Simulation summary

Formula  Symmetry  System  Functional  Azimuthally averaged tensile surface stress [N/m]
Sc6GeS5  C2/m  (131)-oriented surface, top layer Sc6GeS5, then Sc6GeS5  r²SCAN  1.7
Ba2InSn  P21/m  (10-1) surface, ending in 2 Ba over InSn  r²SCAN  0.6
YPt2In  P63/mmc  (10-10)-oriented surface, top layer a half-occupied layer of In, then YPt2  r²SCAN  1.6
KHg2-type SrAl2  -  (110)-oriented surface, top layer Al, then Sr  r²SCAN  -0.3